DFT results

Task: estimate the GGA-PBEsol result for a Hg_Ga center in MAX-phase Ta₂GaC (substitution level 1/8).
Answer: D(E) averaged from about 0.4 eV below to about 0.4 eV above EF 0.363 states/eV per atom

Q: What does GGA-PBEsol give for Sr₃Au₂Sn₂ [C2/m, monoclinic]?
A: The D(E) averaged from about 0.4 eV below to about 0.4 eV above EF is 0.501 states/eV per atom.

Q: What does r2SCAN+D3(BJ) give for a N_O center (site 3 of 4) in MgZnO₂ [Cmmm, orthorhombic] (substitution level 1/12) (remark: doubtful: the moment doesn't fit the electron count, so bands are partly filled on this k-mesh)?
A: The theoretical widest band gap in the vicinity of the Fermi level is 2.173 eV and the theoretical occupied-unoccupied gap is 0.000 eV.
When Mg0.5Zn0.5O (alloy) is measured, the band gap is 4.5 eV (film, metastable solid solution).

Task: estimate the r2SCAN+SOC result for CuMo7N8 [Aem2] (middle pair) (remark: doubtful: it includes the strain energy of another functional's geometry).
Answer: pair interaction energy E_int (negative values indicate attraction) -0.223 eV

Task: estimate the HSEsol result for NaGeP [P3m1, trigonal].
Answer: theoretical widest band gap in the vicinity of the Fermi level 1.163 eV and theoretical occupied-unoccupied gap 1.163 eV

Task: estimate the PET-MAD-S 1.6 (machine-learned potential) result for Sr₂Ag₂In [P4/mbm, tetragonal].
Answer: elastic stiffness c44 22.92 GPa and Hill-averaged Poisson ratio 0.320

Task: estimate the HISS result for the (010) facet of Hf₂RuSi₂ [C2/m, monoclinic] (8.0 Å thin film).
Answer: theoretical energy band gap 0.0 eV

Q: What does PET-OMAD-S (machine-learned potential) give for Ta₁₆V₂N₉ [C2/m, monoclinic] (closely spaced dopants)?
A: The pair interaction energy E_int (negative values indicate attraction) is -0.010 eV.

Task: estimate the HSE result for C substituting for N (site 3 of 4) in In4Al3N7 [I-4m2] (14.3% C).
Answer: theoretical occupied-unoccupied gap 0.000 eV

Q: What does r²SCAN give for a P_S center in Sc₄ZnS₂ [P2₁/m, monoclinic] (substitution level 1/8)?
A: The substitution energy E_sub is 1.0 eV.

Task: estimate the PET-OMat-S (machine-learned potential) result for SrCa₃Pd₄Ag₄ [Pmm2, orthorhombic].
Answer: enthalpy of formation -0.5 eV per atom

Task: estimate the GGA-PBEsol result for a N_O center (next to 6 Sr) in Sr₃CaO₄ [Pm3̄m, cubic] (substitution level 1/16).
Answer: M_tot per cell 1 μB and largest atomic spin magnetic moment 0.740 μB